Calculated properties

Formula & Space group & System & Functional & Remark & Result \\
\hline
K2Zr(BO3)2 & R-3m & N on O's site & HSE06 hybrid DFT & - & acceptor level (0/−) above E$_v$ 2.37 eV; acceptor level (0/−) below E$_c$ 2.92 eV \\
GaAl3N4 & Pmn21 & Ga vacancy & HSE06 hybrid DFT & - & triple acceptor level (2−/3−) above E$_v$ 2.87 eV; triple acceptor level (2−/3−) below E$_c$ 2.09 eV \\
beta-Ga$_2$O$_3$ & - & indium-oxygen pair ($\mathrm{In_{Ga}}$–$\mathrm{O_{i}}$) & PBE0 & the host may rearrange around In_Ga–O_i(+2) & double donor level (2+/+) above E$_v$ 1.05 eV \\
zinc-blende SiGe & F-43m & P on Ge's site next to Sb on Si's site, an ordered alloy & HSE06 hybrid DFT & P_Ge–Sb_Si(+2) can rearrange into a lower defect & double donor level (2+/+) above E$_v$ 0.58 eV; double donor level (2+/+) below E$_c$ 0.52 eV \\
ZnMgTeSe & R3m & lithium substituting for magnesium (LiMg) & HSE06 hybrid DFT & - & acceptor level (0/−) above E$_v$ 0.11 eV; acceptor level (0/−) below E$_c$ 2.43 eV \\
wurtzite GaN & P6$_3$mc & cadmium-vacancy pair (CdGa–VN) & r2SCAN meta-GGA & - & transition level (2+/0) above E$_v$ 0.04 eV \\
HfScCuSe$_4$ & Imma & scandium antisite on the hafnium site (ScHf) & r2SCAN with HSE06 band edges & - & acceptor level (0/−) above E$_v$ 0.01 eV; acceptor level (0/−) below E$_c$ 0.58 eV \\
C17H16N2 & P-1 & H vacancy & HSE06 hybrid DFT & - & donor level (+/0) above E$_v$ 1.12 eV; donor level (+/0) below E$_c$ 2.46 eV \\
α-quartz SiO2 & P3221 & Hf on Si's site next to N on O's site & PBE0 & the host may rearrange around Hf_Si–N_O(+4); Hf_Si–N_O(+4) may not be converged; Hf_Si–N_O(+3) may not be converged & transition level (4+/3+) above E$_v$ 0.41 eV \\
diamond cubic Si & Fd-3m & In on Si's site next to interstitial Si & r2SCAN meta-GGA & - & donor level (+/0) above E$_v$ 0.80 eV \\
YSrF$_5$ & C2/c & hafnium substituting for yttrium (HfY) & HSE06 hybrid DFT & - & donor level (+/0) above E$_v$ 7.88 eV; donor level (+/0) below E$_c$ 1.60 eV; acceptor level (0/−) above E$_v$ 9.25 eV; acceptor level (0/−) below E$_c$ 0.24 eV \\
RbLuO2 & R-3m & Ce on Lu's site & HSE06 hybrid DFT & - & donor level (+/0) above E$_v$ 3.01 eV; donor level (+/0) below E$_c$ 2.01 eV \\
α-Al$_2$O$_3$ & R$\bar{3}$c & oxygen divacancy (VO–VO) & HSE06 hybrid DFT & - & transition level (4+/2+) above E$_v$ 2.97 eV; transition level (4+/2+) below E$_c$ 5.14 eV; double donor level (2+/+) above E$_v$ 3.75 eV; double donor level (2+/+) below E$_c$ 4.36 eV; donor level (+/0) above E$_v$ 4.31 eV; donor level (+/0) below E$_c$ 3.79 eV \\
Zr$_2$ON$_2$ & P1 & fluorine substituting for oxygen (FO), site 1a at 0.02 0.75 0.03 & DD-RSH-CAM & - & donor level (+/0) above E$_v$ 2.93 eV; donor level (+/0) below E$_c$ 0.01 eV \\
Mg$_3$Se$_2$S & Cc & missing sulfur atom (VS) & DD-RSH-CAM & further charges may be stable & transition level (2+/0) above E$_v$ 2.71 eV; transition level (2+/0) below E$_c$ 2.10 eV; acceptor level (0/−) above E$_v$ 4.60 eV; acceptor level (0/−) below E$_c$ 0.21 eV \\
spinel Al$_2$ZnS$_4$ & - & magnesium substituting for aluminum (MgAl) & r2SCAN with HSE06 band edges & further charges may be stable & acceptor level (0/−) above E$_v$ 0.43 eV; acceptor level (0/−) below E$_c$ 3.00 eV \\
ZnAg$_2$SiTe$_4$ & I$\bar{4}$ & cobalt substituting for zinc (CoZn) & HSE06 hybrid DFT & - & acceptor level (0/−) above E$_v$ 1.20 eV; acceptor level (0/−) below E$_c$ 0.36 eV \\
TiZrCa$_2$Si$_2$O$_{10}$ & P$\bar{1}$ & europium substituting for calcium (EuCa) & r2SCAN with HSE06 band edges & further charges may be stable & donor level (+/0) above E$_v$ 3.04 eV; donor level (+/0) below E$_c$ 1.97 eV \\
zincite (ZnO) & - & gallium-nitrogen pair (GaZn–NO) & HSE06 hybrid DFT & - & donor level (+/0) above E$_v$ 0.56 eV; donor level (+/0) below E$_c$ 1.97 eV \\
TiS$_2$ & R$\bar{3}$m & titanium self-interstitial ($\mathrm{Ti_{i}}$) & r2SCAN+rVV10 with HSE06 band edges & further charges may be stable & transition level (4+/3+) above E$_v$ 0.59 eV; transition level (4+/3+) below E$_c$ 0.06 eV; triple donor level (3+/2+) above E$_v$ 0.62 eV; triple donor level (3+/2+) below E$_c$ 0.04 eV; double donor level (2+/+) above E$_v$ 0.64 eV; double donor level (2+/+) below E$_c$ 0.02 eV \\
ZrSiO$_4$ & I4$_1$/amd & aluminum substituting for silicon (AlSi) & r2SCAN meta-GGA & - & acceptor level (0/−) above E$_v$ 0.11 eV \\
spinel Rh$_2$ZnO$_4$ & - & rhodium self-interstitial ($\mathrm{Rh_{i}}$) & r2SCAN with HSE06 band edges & further charges may be stable & triple donor level (3+/2+) above E$_v$ 0.54 eV; triple donor level (3+/2+) below E$_c$ 2.37 eV; double donor level (2+/+) above E$_v$ 1.29 eV; double donor level (2+/+) below E$_c$ 1.61 eV; donor level (+/0) above E$_v$ 1.45 eV; donor level (+/0) below E$_c$ 1.45 eV \\
cubic Y$_2$O$_3$ & - & calcium-hafnium pair (CaY–HfY) & HSE06 hybrid DFT & at or just beyond a band edge in HSE06 & double acceptor level (−/2−) above E$_v$ 5.77 eV; double acceptor level (−/2−) below E$_c$ -0.11 eV \\
Al4SiO8 & C2/m & Cl on O's site, site 4i at 0.36 0 0.54 & HSE06 hybrid DFT & - & donor level (+/0) above E$_v$ 5.25 eV; donor level (+/0) below E$_c$ 1.38 eV; acceptor level (0/−) above E$_v$ 5.67 eV; acceptor level (0/−) below E$_c$ 0.96 eV \\
cubic ZnS & - & silicon substituting for sulfur (SiS) & r2SCAN with HSE06 band edges & - & double acceptor level (−/2−) above E$_v$ 2.64 eV; double acceptor level (−/2−) below E$_c$ 0.73 eV \\
Li3P7 & P212121 & As on P's site, site 4a at 0.03 0.93 0.23 & r2SCAN with HSE06 band edges & further charges may be stable & transition level (0/2−) above E$_v$ 2.23 eV; transition level (0/2−) below E$_c$ 0.30 eV \\
GaCd$_2$AgSe$_4$ & I$\bar{4}$2m & indium substituting for cadmium (InCd) & DD-RSH-CAM & - & donor level (+/0) above E$_v$ 1.92 eV; donor level (+/0) below E$_c$ 0.01 eV \\
Mg$_4$Bi$_2$O$_9$ & P$\bar{3}$c1 & oxygen self-interstitial ($\mathrm{O_{i}}$) & HSE06 hybrid DFT & - & double donor level (2+/+) above E$_v$ 0.24 eV; double donor level (2+/+) below E$_c$ 2.60 eV; donor level (+/0) above E$_v$ 1.21 eV; donor level (+/0) below E$_c$ 1.64 eV \\
ZnAl10O16 & R3m & Al on Zn's site & HSE06 hybrid DFT & - & donor level (+/0) above E$_v$ 6.33 eV; donor level (+/0) below E$_c$ 0.08 eV \\
o-HfO$_2$ & Pca2$_1$ & missing hafnium atom (VHf) & r2SCAN meta-GGA & v_Hf(-4) may not be converged; v_Hf can rearrange into a lower defect & transition level (2−/4−) above E$_v$ 1.11 eV \\
MgPdPt$_2$O$_6$ (magnesium palladium platinum oxide) & Cmmm & Pd-site Er & HSE06 hybrid DFT & further charges may be stable; 4f levels left out & donor level (+/0) above E$_v$ 1.76 eV; donor level (+/0) below E$_c$ 0.40 eV \\
columbite-type V$_2$ZnO$_6$ & - & aluminum substituting for zinc ($\mathrm{Al_{Zn}}$) & HSE06 hybrid DFT & further charges may be stable & donor level (+/0) above E$_v$ 2.39 eV; donor level (+/0) below E$_c$ 1.11 eV \\